Task: estimate the SevenNet-l3i5+D3(BJ) (machine-learned potential) result for neutral Fᵢ in tetragonal TiZrHfGeO₈ [I4̄] (24-atom host supercell, chemical potentials taken from the elemental phases).
Answer: defect formation energy 0.81 eV

Task: estimate the GGA-PBEsol result for hexagonal PbAlZr₄ [P6̄m2].
Answer: ΔHf -0.31 eV per atom

Q: What does LDA give for the (101̄0) facet of dhcp Al (9.9 Å slab) (remark: doubtful)?
A: The electronic density of states near the Fermi level (within about 0.2 eV) is 0.510 states/eV per atom.

Q: What does r²SCAN give for Ga_Fe in a sheet of H₂FeO₂ (1 of 7 replaced) (remark: doubtful: the cells may differ in a second way, such as a distortion that only some of them made, so their differences needn't come from the stated change)?
A: The unit cell dimension a is 3.032 Å, the thickness d from the bottommost to the topmost atom is 5.154 Å, the mean dopant–neighbour distance over the 6 closest atoms is 1.984 Å and the ΔA_atom/A_atom is -11.81 %.

Q: What does SevenNet-l3i5 (machine-learned potential) give for monoclinic Ga₂GeSiO₇ [Cm]?
A: The frequency of the highest optical mode at Γ in the computed cell is 1008 cm^-1.

Q: What does WC give for the (0001) facet of δ-Ni₂Al₃ (4.9 Å slab)?
A: The calculated electronic band gap is 0.00 eV.

Task: estimate the GGA-PBEsol result for rhombohedral Cd₈Te₃SSe₄ [R3m] (remark: doubtful: the gap is so narrow that the bands may be inverted).
Answer: hole effective mass mh* harmonically averaged over directions 0.110 mₑ

Task: estimate the SCAN result for Nb_Mo in a sheet of MoSe₂ (14.3% Nb-doped) (remark: doubtful: the moment doesn't fit the electron count, so bands are partly filled on this k-mesh).
Answer: calculated largest eigenvalue gap in the neighborhood of the Fermi level 1.542 eV and calculated highest occupied to lowest unoccupied eigenvalue gap 0.000 eV

Task: estimate the PW91 result for the (110) facet of alpha-InCuSe₂ (6.2 Å slab).
Answer: CBM depth below vacuum 4.33 eV
When InCuSe2 (chalcopyrite, I-42d) is measured, the electron affinity is 4.6 eV (300 K).

Q: What does GGA-PBEsol give for the (110) facet of cubic BN [F4̄3m] (16.6 Å slab) (remark: doubtful: it includes the strain energy of another functional's geometry)?
A: The surface formation energy is 3.13 J/m^2.

Task: estimate the r²SCAN result for the (100) facet of tetragonal Ag₃Mg [I4/mmm] (10.2 Å slab).
Answer: electronic density of states near the Fermi level (within about 0.2 eV) 0.371 states/eV per atom

Q: What does GGA-PBEsol give for 3C-GeC?
A: The calculated electronic band gap is 1.52 eV.

Q: What does GGA-PBE give for the (010) facet of orthorhombic NiMnP [Pnma] (3.4 Å slab)?
A: The E_vac − EF is 4.33 eV.

Task: estimate the GGA-PBE result for BaSrSi4 [P2/m].
Answer: electronic density of states near the Fermi level (within about 0.4 eV) 0.293 states/eV per atom

Task: estimate the AM05 result for hexagonal VGeH [P6̄m2].
Answer: volume per atom 10.3 Å³/atom

Task: estimate the LDA result for the (001) facet of tetragonal NbTi₂N₃ [I4/mmm] (19.2 Å slab).
Answer: electronic density of states near the Fermi level (within about 0.2 eV) 0.433 states/eV per atom